Computed values

PBE gives NbV in Cmmm a DOS near E_F (about ±0.2 eV) of 1.597 states/eV per atom and a Fermi-surface average of v_F of 3.997 10⁵ m/s.